single Ir atom on freestanding GaSe monolayer with one Se vacancy in the top Se layer / rev-vdW-DF2 on r2SCAN+rVV10 geometries (remark: not checked against measurements; a trap on the path costs more to leave; from below, a trap on the path costs more to leave; assumes that the spin changes freely; leaving the opening costs more) / penetration barrier from above, relative to the landing site 3.99 eV / out-of-plane diffusion barrier across the sheet from the bottom side, from the landing site 0.19 eV
the reaction CH3C(C)CH3* → CH3C(C)CH2* + H* on Mo(110) / harmonic transition-state theory on rev-vdW-DF2 (remark: this method missed its lab check on barriers) / log10(k$_{f}$/s⁻¹) at 200 °C 9.3 / log10(k$_{f}$/s⁻¹) at 300 °C 9.9 / log10(k$_{f}$/s⁻¹) at 400 °C 10.3 / log10 of the site-normalized backward rate constant in s⁻¹ at unit coverages, 300 °C 3.6
gas-phase reaction GeH3F → GeH2 + HF / transition-state theory on r2SCAN-D4//PBE0-D3(BJ) (remark: not checked against measurements) / log10 of the high-pressure-limit rate constant in s⁻¹ at 200 °C -12.6 / log10 of the high-pressure-limit rate constant in s⁻¹ at 300 °C -7.9 / log10 of the high-pressure-limit rate constant in s⁻¹ at 400 °C -4.6
α-quartz SiO$_{2}$(0001) slab at a geminal hydroxyl coverage of 9.7 OH/nm², etch step (*O)2SiF2 + COF2(g) → (*O)SiF3 + *OCOF (COF2 breaking the Si-O back bond), simulation cell of 1.44 nm² / HSE06-D3(BJ)//r2SCAN+rVV10 (remark: not checked against measurements; other bonds change too) / ΔE$_{r}$ for the best of the sites examined (separated reactants to product) 0.52 eV
low-density non-crystalline InGaZnO$_{4}$ (mass density 4.75 g/cm³), O atom (bonded to 1 In and 2 Ga; 3.68 Å from the defect) at an O vacancy holding one H (charge -1; as H on metal; the missing O was bonded to 3 In; nearest metals In at 1.6 Å, In at 1.9 Å, In at 2.1 Å, Zn at 3.0 Å and Zn at 3.3 Å) / r2SCAN meta-GGA (remark: such values missed their lab check; a learned potential made the glass; it may ionize in a larger cell; metals trap two of the electrons, and in HSE06 such forms are almost never as stable as charge +1) / ¹⁷O C_Q 5.31 MHz / electric field gradient asymmetry parameter 0.33
SiIN(CH$_{3}$)$_{2}$* → SiN(CH$_{3}$)$_{2}$* + I* on the Si-terminated (10$\bar{1}$1) surface of hexagonal MoSi$_{2}$ / optB88-vdW//rev-vdW-DF2 (remark: not checked against measurements; the surface itself rearranges) / ΔE of reaction with adsorbates at infinite separation -0.42 eV
the gas-phase dissociative electron attachment e⁻ + SiF2BrI → SiFBrI + F⁻ / CCSD(T)//ωB97X-D3(BJ) (remark: not checked against measurements) / thermodynamic threshold (T = 0 K) 3.25 eV
In$_{2}$O$_{3}$ (Ia-3) doped with hafnium to 9.5×10²⁰ cm⁻³ (3.12% of the indium sites), charge-neutral periodic doping, site bonded to 6 oxygen atoms, cell fixed to the undoped r2SCAN lattice, dopant site symmetry 2, no spin-orbit interaction / TASK on r2SCAN geometries (remark: the same calculation in HSE06 missed its lab check; another form is close in energy, and other methods may prefer it) / Fermi energy measured from the top of the valence band 3.804 eV / increase in the optical absorption threshold energy 1.150 eV / optical (conductivity) effective mass of electrons 0.404 mₑ / plasma energy E$_{p}$ without background dielectric screening 1.80 eV